Simulation summary

According to r2SCAN with HSE06 band edges, Li on Zn's site in MgZnO2 (space group P3m1) (remark: further charges may be stable) has an unpaired-spin count for q = 0 of 1 and an unpaired-spin count for q = -1 of 0.00.

At the r²SCAN level, Ar migration by the interstitial mechanism in HfO2 (space group Pca21) (polar orthorhombic, charge 0) shows an energy barrier for migration along [1 0 0] of 1.58 eV, an activation barrier for migration along the (0 1 0) plane (upper bound) of 2.32 eV and an upper bound to the energy barrier for migration in three dimensions of 3.01 eV.

At the HSE level, the (001) surface of monoclinic Ag$_{2}$In$_{2}$Te$_{3}$S (space group C2, No. 5) (terminated by half a layer of Te, with Ag beneath, from the bulk band edges) shows a valence band maximum below the vacuum level of 5.80 eV.

According to r2SCAN+rVV10 with HSE06 band edges, interstitial S in Rb2Hg3S4 (space group Ibam) has a ZPL position for electron capture by a center of charge +2 of 1.75 eV and a Franck–Condon shift for electron capture at charge +2 of 1.21 eV.